## SiHOC(CH3)(CHC(CH3)(O)) adsorbed on Ni/Si-terminated NiSi(010) (axes b < a < c)
rev-vdW-DF2 results
shortest bond from adsorbate C to surface Si: 1.99 Å
shortest bond from adsorbate O to surface Si: 1.68 Å
shortest bond from adsorbate Si to surface Ni: 2.25 Å
shortest bond from adsorbate Si to surface Si: 2.40 Å
longest C-C bond length within the adsorbate: 1.54 Å
longest C-O bond length within the adsorbate: 1.46 Å

## CH<sub>3</sub>NCH on Si-terminated C54-TiSi<sub>2</sub>(111)
rev-vdW-DF2 results
shortest bond from adsorbate C to surface Si: 1.81 Å
shortest bond from adsorbate C to surface Ti: 2.33 Å
shortest bond from adsorbate N to surface Si: 1.85 Å
shortest bond from adsorbate N to surface Ti: 2.30 Å
C-H bond length within the adsorbate: 1.10 Å
longest C-N bond length within the adsorbate: 1.47 Å

## CF<sub>3</sub>COOH on an initially clean (111) surface of CoSi<sub>2</sub>, topmost layers Si-Co-Si, non-dissociative adsorption, θ = 0.91 nm⁻²
r2SCAN+rVV10 results
remark: distant slab atoms move, so it may depend on the cell's size; at best metastable, as a reacted form is lower in r2SCAN+rVV10
shortest bond from adsorbate C to surface Si: 2.03 Å
shortest bond from adsorbate O to surface Si: 1.73 Å
largest change in C-O bond length on adsorption: 0.209 Å
largest change in C-C bond length on adsorption: -0.012 Å
largest change in C-F bond length on adsorption: 0.012 Å

## CHCHCCH/MoSi<sub>2</sub>(10-11) (hexagonal phase, Si termination)
rev-vdW-DF2 results
shortest bond from adsorbate C to surface Si: 1.86 Å
shortest bond from adsorbate C to surface Mo: 2.39 Å
C-H bond length within the adsorbate: 1.10 Å
longest C-C bond length within the adsorbate: 1.50 Å

## CH2 adsorbed on Si-terminated PtSi(011) (axes b < a < c)
rev-vdW-DF2 results
shortest bond from adsorbate C to surface Si: 1.82 Å
shortest bond from adsorbate C to surface Pt: 2.31 Å
C-H bond length within the adsorbate: 1.09 Å